Computed values

According to GAM, neutral interstitial I in RuI3 (P63/mcm, hexagonal) (24-atom host supercell, I-rich regime) (remark: doubtful: it includes the strain energy of another functional's geometry) has a defect formation enthalpy ΔH_f of 1.97 eV.

According to GGA-PBEsol, a neutral Ni-site vacancy (13-fold site) in Ni6In2C (P4/mmm, tetragonal) (pure-element reservoirs, 36-atom supercell) has a defect formation enthalpy ΔH_f of 1.22 eV.

According to GGA-PBEsol, ordered CuMg0.5Zn0.5P2O7 (C2, monoclinic) has a ΔE_f of -2.00 eV per atom.

According to r²SCAN, Zr2Ru3PdSi3(110) surface (Amm2, orthorhombic) (5.3 Å slab) has a WF of 3.89 eV.

According to BEEF-vdW, Cd substituting for Pd (next to 7 Ge and 1 Pd) in Pd3Ge4 (R-3m) (1 in 12) has an average DOS within approximately ±0.4 eV of the Fermi level of 0.404 states/eV per atom.

According to HSE12+SOC, Ba2PI(11-20) surface (R-3m, rhombohedral) (4.7 Å slab) has a theoretical E_gap of 2.20 eV.

At the r²SCAN level, a Bi-for-Ta substitution (site 3 of 3) in Ta3Nb2V2N7 (P3m1, trigonal) (with 8.33% bismuth) shows a theoretical HOMO-LUMO energy gap ΔE_HL of 0.000 eV.

According to r²SCAN, La3Pt2Ge4 (C2/m, monoclinic) has a ΔE_f of -1.11 eV per atom.

At the r²SCAN level, MnFe2Ni3(100) surface (C2/m, monoclinic) (14.9 Å slab) shows an average distance from each atom to its closest neighbor of 2.428 Å, a z_max − z_min of the slab's atomic positions of 13.79 Å and a minimum nearest-neighbour distance of 2.296 Å.

According to PBEsol+DMFT, Zr2TiGa2 (P4/mbm) has a largest screened d-shell local moment in the paramagnetic phase of 0.707 Bohr magnetons, a largest instantaneous d-electron local moment of 1.722 Bohr magnetons and a QP mass enhancement of 1.378.

At the HSEsol level, Rh4CoNi5 (C2/m, monoclinic) shows a theoretical E_gap of 0.00 eV.

According to GGA-PBEsol, a neutral O-site vacancy in Rb2K2OBr2 (I4/mmm, tetragonal) (35-atom supercell) has a theoretical largest eigenvalue gap in the neighborhood of the Fermi level of 0.821 eV.

At the GGA-PBEsol level, Rb3O4F(100) surface (I4/mmm, tetragonal) (6.1 Å slab) shows a γ_surf of 0.31 J/m².

At the GGA-PBEsol level, Pb substituting for Sn in Ta6CoSn2 (P31m) (1 in 6) shows an average DOS within approximately ±0.4 eV of the Fermi level of 0.678 states/eV per atom.

According to HSE, a Hf-for-Ag substitution in chalcopyrite AgAlS2 (site fraction 1/8) has a ΔE_sub of 2.46 eV.

At the r²SCAN+D3(BJ) level, Zr substituting for Hf in HfRuPdGa (I-4m2) (1 in 8) shows an average DOS within approximately ±0.4 eV of the Fermi level of 0.286 states/eV per atom.